Calculated properties

Task: estimate the r²SCAN+U result for Mn2Cm3Sb3O14 (R-3m).
Answer: mh* (ab plane) 10 m0 and hole effective mass along [001] 8.9 m0